Computed values

W (tungsten), interstitial He diffusion, path: the lowest for long-range travel by RPBE => diffusion barrier 0.06 eV